First-principles data

r²SCAN predicts that V4SnC2As (space group P-6m2) has a reflectivity for light of wavelength 450 nm of 45 %, a reflectivity for light of wavelength 550 nm of 50 %, a reflectivity for light of wavelength 633 nm of 52 % and a reflectivity for light of wavelength 650 nm of 52 %.